Calculated properties

Calculations on substitutional N solute on the C site at a coherent (111) twin boundary in carbon [Fd-3m] (defect charge of +1) with HSE06 on r2SCAN geometries (remark: not checked against measurements) yield a ΔE_seg (site adjacent to the fault plane, nearest position, negative = segregation favored) of 0.013 eV and a ΔE_seg (most favorable site near the fault, negative = segregation favored) of -0.002 eV.